Calculated properties

When In2Pt8Sb [P4/mmm, #123] is calculated with r2SCAN meta-GGA, the shear modulus is 65.5 GPa, the Young's modulus is 177 GPa, the Poisson ratio is 0.35, the density is 17 g/cm³, the hydrostatic bulk modulus is 203 GPa and the universal anisotropy index is 0.52. When Rh2AuBi2 [P4/mbm] is calculated with r2SCAN meta-GGA, the wavelength (dip in reflectance) is 520 nm and the reflectance (dip in reflectance) is 50 %. When Rh3Li2NaO6 [C2/m, #12] is calculated with r2SCAN meta-GGA, the mean Bader basin volume (Na) is 6.7 Å³, the mean Bader basin volume (Li) is 3.3 Å³, the mean Bader basin volume (Rh) is 12.0 Å³ and the mean Bader basin volume (O) is 11.6 Å³. We ran r2SCAN+U shifted to the HSE06 gap on Mn2VO5H [Pnma, #62] and found that its refractive index at 589 nm (along a) is 2.21, its refractive index at 589 nm (along b) is 2.16 and its refractive index at 589 nm (along c) is 2.21. When RhZnGa4 [I4/mcm] is calculated with r2SCAN meta-GGA, the wavelength (dip in reflectance) is 480 nm and the reflectance (dip in reflectance) is 51 %. We ran r2SCAN meta-GGA on ReBa2CsO6 [R-3, #148] and found that its field gradient Vzz (Cs) is 13.2 ×10²¹ V/m², its field gradient's asymmetry (Cs) is 0.00, its quadrupole coupling size (Cs) is 1.09 MHz, its highest NQR line (Cs) is 0.234 MHz, its field gradient Vzz (Ba) is 9.28 ×10²¹ V/m² and its field gradient's asymmetry (Ba) is 0.00. We ran r2SCAN meta-GGA on ZnTa5 [P4/mmm, #123] and found that its reflectance (450 nm) is 50 %, its reflectance (550 nm) is 54 %, its reflectance (633 nm) is 61 % and its reflectance (650 nm) is 61 %. When NbAlCaO5 [C2/c, #15] is calculated with r2SCAN meta-GGA, the electron density of states mass is 2.0 m_e, the effective density of conduction states at 300 K is 7.3e+19 per cm³, the distance to the next conduction band is 0.03 eV, the hole mass is 3.2 m_e, the hole density of states mass is 5.2 m_e and the effective density of valence states at 300 K is 3e+20 per cm³. We ran r2SCAN meta-GGA on CrCa5N5 [C2/m, #12] and found that its bulk over shear modulus is 1.77, its longitudinal sound speed is 6.21 km/s, its transverse sound speed is 3.53 km/s, its mean sound speed is 3.92 km/s, its Debye temperature is 445 K and its minimum lattice thermal conductivity is 1.1 W/(m K). When GaCo4Ge3 [R3, #146] is calculated with r2SCAN meta-GGA, the magnetisation is 0.36 T and the spin polarisation at Fermi level is 100 %. We ran r2SCAN meta-GGA on Al2CuCa [Cmcm, #63] and found that its quadrupole coupling size (Cu) is 7.69 MHz, its highest NQR line (Cu) is 4.02 MHz, its field gradient Vzz (Al) is 2.04 ×10²¹ V/m², its field gradient's asymmetry (Al) is 0.37, its quadrupole coupling size (Al) is 7.24 MHz and its highest NQR line (Al) is 2.12 MHz. We ran r2SCAN meta-GGA on TiBi2CaO6 [R3, #146] and found that its shear modulus is 25.3 GPa, its Young's modulus is 68.9 GPa, its Poisson ratio is 0.36, its density is 7.09 g/cm³, its hydrostatic bulk modulus is 74.2 GPa and its universal anisotropy index is 3.5.